Calculated properties

RPBE ΔSCF on r2SCAN+rVV10 geometries predicts that a surface Ru atom (bonded to H, 6 Al and 4 Ru, and to Si of the adsorbate; 0.1 Å above the adsorbate-free surface's top heavy atom; one of 2 alike) beside reacted SiH4 (split into SiH2 (on Ru) and 2 × H (on Ru)) on clean (110)-oriented RuAl surface (surface coverage 1.00 nm⁻²) (remark: its lab check passed, but had no case like this; other products may be lower) has a Ru 3d5/2 CLS relative to the substrate component of 0.25 eV.